PbSb2O6-type CaSb2O6 (P-31m), at 600 K by r²SCAN → cubic anharmonicity of the forces at classical thermal amplitudes as a percentage of the harmonic term 18, Γ_4ph as a percentage of Γ_total for heat-carrying phonons 9, tunnelling contribution as a percentage of thermal conductivity 6